compound  case  functional  remark  result
interstitial hydrogen near the interface between amorphous La2O3 and the underlying amorphous SiO2  4.0 Å into the amorphous La2O3 from interface 1, bonded to 1 La + 1 O at charge +1, bonded to 3 La at charge -1  HISS  one site in one model; includes a wider rearrangement of the stack; the same calculation in HSE06 missed its lab check  trap energy ET − EV for the +1/-1 transition, with respect to the a-La2O3 valence band 3.89 eV
oxygen vacancy near the a-La2O3/a-HfO2 interface  5.2 Å into the amorphous HfO2 from interface 2, at a site bonded to 3 Hf  TASK  one site in one model; includes a wider rearrangement of the stack; not converged with the cell's size; a lower structure may be missing; the same calculation in HSE06 missed its lab check  trap energy ET − EV for the +2/0 transition, with respect to the a-La2O3 valence band 3.36 eV